First-principles data

rev-vdW-DF2 gives Mo-site Pb in free-standing 2H-MoS2 single layer (remark: the same atoms are lower as another defect; not checked against measurements) a neutral defect formation energy E_f with respect to fcc lead and bcc molybdenum of 6.78 eV. r²SCAN+rVV10//rev-vdW-DF2 gives the reaction Co(tmeda)Cl2* → Co(tmeda)Cl* + Cl* on Co/Si-terminated CoSi2(110) (tmeda: tetramethylethylenediamine) (remark: the same calculation in rev-vdW-DF2 missed its lab check; the top lies below the separated reactants or products) a forward activation barrier from the adsorbed reactant of -0.27 eV and a transition-state energy relative to the gas-phase reactant of -2.15 eV. HSE06 ΔSCF on r²SCAN+rVV10 geometries gives an In atom (in C2H6In; bonded to 2 C, and to 2 O of the surface) of the adsorbed product of the step O-H* + InMe3 → O-InMe2* + CH4 on rutile SnO2(110) hydroxylated to 4.7 terminal OH and 4.7 bridging OH per nm² (coverage 0.78 per nm²) (remark: not checked against measurements; the product may have lower forms) an In 3d5/2 binding energy shift relative to In bonded to 3 C in gas-phase trimethylindium of -0.58 eV. r²SCAN on r²SCAN+rVV10 geometries predicts that the reaction Si-O + HBr → Si-Br + H-O of one molecule with one Si-O bond in organosilicate glass (SiCOH) with one methyl group to three Si (modelled as Si30C10O55H30) (at one 1.62 Å bond picked as typical, with the attacked Si bonded to 4 O, and the leaving O to 2 Si at an angle of 137° to the bond) (remark: barely checked against measurements; the glass is a bond-switching model; probably about 0.2 eV too low, to judge by coupled cluster on molecules; the attacked bond doesn't fully break) has an energy of the transition state with respect to the separated reactants (free molecule and glass) of 1.68 eV and a ΔE‡ relative to the molecule's lowest minimum beside the bond of 1.41 eV. r²SCAN-D4//ωB97X-D3(BJ) gives the gas-phase dissociative ionization e⁻ + TeMePh → TeMe⁺ + Ph + 2 e⁻ (remark: not checked against measurements) a 0 K thermochemical limit for the reaction of 10.80 eV. HSE06 hybrid DFT gives an interstitial nitrogen atom adjacent to titanium on the hafnium site in m-HfO2 (charge 0, spin 1/2, about C1 symmetry, nucleus: O with 3 Hf at 2.05 to 2.09 Å, 3.17 Å from the atom with the most spin) (remark: this charge is never the stable one) a ¹⁷O principal hyperfine coupling constant (smallest in magnitude) of -3.55 MHz, a ¹⁷O HFC principal value A_ii (second largest in magnitude) of -3.83 MHz, a ¹⁷O HFC principal value A_ii (greatest in magnitude) of -17.4 MHz and a core correction A_1c to the ¹⁷O Fermi-contact hyperfine coupling of 3.62 MHz. DFT (PBEsol) gives the tetragonal (P42/nmc) phase of ZrO2 doped with Sr on 6.25% of cation sites, with 3.12% of the O sites vacant for charge compensation (clamped to the polar phase's (111) plane at +2% biaxial strain, in its own lowest orientation, one quasi-random Zr30Sr2O62 cell) (remark: the same calculation in r2SCAN+rVV10 missed its lab check; the tetragonal cell has distorted in this method) a ΔE relative to the m-phase film of -22.5 meV per formula unit. TASK predicts that O vacancy with added H near the amorphous HfO2/amorphous SiO2 interface (5.5 Å into the amorphous HfO2 from interface 1) (remark: one site in one model; a metastable level in HSE06; the passivant doesn't stay bonded at the defect; the same calculation in HSE06 missed its lab check) has a +3/+2 trap level above the valence band edge of amorphous HfO2 of 3.76 eV and a +2/+1 trap level above the valence band edge of amorphous HfO2 of 0.80 eV. r²SCAN on r²SCAN+rVV10 geometries predicts that a freestanding (001)-oriented ZrO2 thin film 6 cation layers thick, cut from the ferroelectric orthorhombic Pca2_1 phase (polar axis c, 1×2 cell, with 2 × (OH⁻ added on the positive face and H⁺ added on the negative face), doped with 1 Ta for Zr and 1 N for O per 53 Å² cell, dopants in the middle layers) (remark: not checked against measurements) has a ΔE_sol for host + monoclinic TaON → doped host + monoclinic ZrO2 of 0.451 eV per Ta. optB88-vdW//rev-vdW-DF2 gives NH2 adsorbed on Ru/Si-terminated CsCl-type RuSi(110) precovered with 10.3 Si per nm² (0.97 nm² cell) (remark: the same calculation in rev-vdW-DF2 missed its lab check on clean surfaces) a formation energy w.r.t. NH3(g) + H2(g) of -0.71 eV and an adsorption energy difference from the bare surface (positive if weaker) of -0.36 eV. rev-vdW-DF2 with HSE06 band edges gives Ca on Zn's site in zinc-blende ZnSe in F-43m (with the pure elements as reservoirs) (remark: not checked against measurements) an E_form (E_F at midgap) of -1.45 eV and a q minimizing the formation energy E_f(q) at E_F = E_g/2 above the VBM of 0.00 e. TASK on r²SCAN+rVV10 geometries predicts that a shorted capacitor of polar (Pca21) Hf0.5Zr0.5O2 (001) between Ta-ended TaN(111) electrodes (8 cation planes thick, ordered alloy, rock-salt TaN strained to fit the film, abrupt single-domain model, polarization counted from cubic fluorite, with 1 O added for each outermost cation at its top interface) (remark: not checked against measurements; an electrode reconstructed) has a change in mean electron barrier of both interfaces on polarization reversal (P_up − P_down) of -0.58 eV.